Calculated properties

band alignment (HSE06, as a correction to r2SCAN+rVV10) run on monoclinic BeGa2I4(10-1) slab in P21, against: Si finished: HSE06 conduction band offset at the most stable surface relative to Si = 1.56 eV, hole barrier height from Si (HSE06, most stable facet) = 0.27 eV, HSE06 carrier barrier min(ΔE_c, ΔE_v) from Si = 0.27 eV
band alignment (HSE06, as a correction to r2SCAN+rVV10) run on triclinic Be3Ga7AlI16(20-1) slab in P1, against: Si finished: HSE06 conduction band offset at the most stable surface relative to Si = 1.44 eV, hole barrier height from Si (HSE06, most stable facet) = 0.30 eV, HSE06 carrier barrier min(ΔE_c, ΔE_v) from Si = 0.30 eV